(100)-oriented orthorhombic Al3B2As5 surface [No. 44], film thickness 5.6 Å by PBEsol+D3 (remark: doubtful: it includes the strain energy of another functional's geometry) → surface energy per unit area 1.1 J m-2
rhombohedral Mg2IrCuO6 [No. 146], neutral copper vacancy, supercell size: 40 atoms by r²SCAN+SOC → density of states N(E) averaged over approximately EF ± 0.4 eV 0.526 states/eV per atom
tetragonal nickel aluminate [No. 141], lithium dopant on an aluminum site, 1 of 8 replaced by DFT (PBEsol) → a 5.696 angstrom, lattice constant c 8.042 angstrom, average distance from the dopant site to its 6 nearest neighbors 2.036 angstrom, relative change in mean atomic volume -0.685 %
rhombohedral Os5Ru4As6 [No. 146] by HSE06 hybrid DFT → density of states N(E) averaged over approximately EF ± 0.4 eV 0.505 states/eV per atom
LaY3As4 [Cmmm], neutral La interstitial, 32-atom cell, from the pure elements by PET-OMAD-S (machine-learned potential) → defect formation energy 3.4 eV
monoclinic LaCO [No. 12], phosphorus dopant on a carbon site, 1 of 8 replaced by HSE06 hybrid DFT → calculated widest gap in the density of states around EF 1.877 eV, calculated E_gap (HOMO-LUMO) 0.997 eV, total magnetic moment per cell 1 Bohr magnetons, largest on-site spin moment 0.216 Bohr magnetons
monoclinic SrAuSbSe3 [No. 11], neutral gold vacancy, supercell size: 24 atoms by DFT (PBEsol) → density of states N(E) averaged over approximately EF ± 0.4 eV 0.121 states/eV per atom
(10-11)-oriented trigonal BaCa2P2 surface [No. 164], film thickness 10.8 Å by r²SCAN+D3(BJ)-ATM+SOC → calculated E_gap 1.7 eV
(111)-oriented cubic YbIn3 surface [No. 221], film thickness 7.9 Å by DFT (PBEsol) → calculated E_gap 0.0 eV
(11-20)-oriented hexagonal LiBeAs surface [No. 186], film thickness 5.8 Å by r2SCAN meta-GGA → ionization energy 4.6 eV
LiCaCoH6, (110) slab, ~9 Å thick by PBEsol+DMFT → largest local d moment surviving at long times in the paramagnet 0.036 Bohr magnetons, largest instantaneous d-shell moment m_inst 1.188 Bohr magnetons
Sr2Ca2Bi2S [I4/mmm], (100) surface, 7.8 Å film by DFT (PBEsol) → surface energy per unit area 0.7 J m-2
monoclinic WMoSSe3 [No. 11], neutral tungsten antisite on the molybdenum site, supercell size: 24 atoms by HSE06+D3(BJ) → calculated widest gap in the density of states around EF 1.386 eV, calculated E_gap (HOMO-LUMO) 1.386 eV
tetragonal Zr2CuS4 [No. 141], zinc dopant on a copper site, 1 of 4 replaced by DFT (PBEsol) → density of states N(E) averaged over approximately EF ± 0.4 eV 0.391 states/eV per atom
Al5P2As3 [Imm2] by HSE06 hybrid DFT → calculated E_gap 2.0 eV
VW [Pm-3m], Zr substituting for V, 1 in 16 by r2SCAN meta-GGA → a 3.084 angstrom, average distance from the dopant site to its 8 nearest neighbors 2.744 angstrom, relative change in mean atomic volume 1.715 %
rhombohedral FrK2Au3Bi2 [No. 166] by TPSS (remark: doubtful: it includes the strain energy of another functional's geometry) → formation energy -0.3 eV atom⁻¹
hafnium lead carbide MAX phase by DFT (PBEsol) → density of states N(E) averaged over approximately EF ± 0.4 eV 0.378 states/eV per atom
Ba3Ca3As2P4 [P-62m], Sb substituting for As, 1 in 6 by HSE06 hybrid DFT → calculated widest gap in the density of states around EF 0.787 eV, calculated E_gap (HOMO-LUMO) 0.787 eV
monoclinic TaNbO5 [No. 5], hydrogen dopant on an oxygen site (site 1 of 6), 1 of 20 replaced by r²SCAN+D3(BJ) → calculated widest gap in the density of states around EF 2.885 eV, calculated E_gap (HOMO-LUMO) 0.024 eV
hexagonal Hf4GaAsN2 [No. 187] by r2SCAN meta-GGA → a 3.310 angstrom, lattice constant c 12.94 angstrom, crystal density 11.99 g/cm^3, mean nearest-neighbour (NN) spacing 2.393 angstrom, minimum interatomic distance 2.258 angstrom
(0001)-oriented rhombohedral MgCrO3 surface [No. 148], film thickness 9.1 Å by DFT-LDA → net spin moment 0.4 μB/atom
monoclinic Mn3IrRhSe8 [No. 8] by r2SCAN meta-GGA (remark: not the ground state) → net spin moment 0.8 μB/atom
(001)-oriented tetragonal Sc2NiAl4Ge2 surface [No. 139], film thickness 9.3 Å by HSE06 hybrid DFT (remark: doubtful: it includes the strain energy of another functional's geometry) → surface energy per unit area 1.1 J m-2
monoclinic Bi3SbS2Se4 [No. 6] by rVV10 → formation energy -0.4 eV atom⁻¹
(100)-oriented tetragonal Rb2CuAuCl2Br4 surface [No. 139], film thickness 11.1 Å by r2SCAN meta-GGA → surface energy per unit area 0.2 J m-2
TlHgAsS3 [Cmce], Cd substituting for Tl, 25% Cd by PBE0 (remark: doubtful) → total magnetic moment per cell 0.500 Bohr magnetons, largest on-site spin moment 0.167 Bohr magnetons
monoclinic ScAl2B3N6 [No. 8], oxygen dopant on a nitrogen site (site 3 of 6), 8.33% O doping by DD-RSH-CAM → calculated widest gap in the density of states around EF 1.786 eV, calculated E_gap (HOMO-LUMO) 1.776 eV, total magnetic moment per cell 1 Bohr magnetons, largest on-site spin moment 0.130 Bohr magnetons
orthorhombic RbKCdSi [No. 38] by DFT (PBEsol) → bulk modulus 17 GPa
orthorhombic CaPd3Bi [No. 74], neutral palladium antisite on the bismuth site, supercell size: 30 atoms by HSE06 hybrid DFT → density of states N(E) averaged over approximately EF ± 0.4 eV 0.340 states/eV per atom
monoclinic silver metaborate [No. 12], silicon dopant on a boron site, 1 of 8 replaced by BLYP (remark: doubtful: it includes the strain energy of another functional's geometry) → energy of substitution 1.0 eV
Nd2O2S [P-3m1] by MS0 → net spin moment 1.2 μB/atom